DFT results

formula	case	functional	harmonic vibrational frequency [cm⁻¹]
2H-WSe2	O(Se)–Ta(W) center, 2H polytype, at the measured lattice, charge -1, Cs symmetry, local vibrational mode: the 2nd highest of 4	DFT (PBEsol)	485